Simulation summary

AuCs4I2Cl in P2/m, monoclinic by r2SCAN → volume 52 Å³ per atom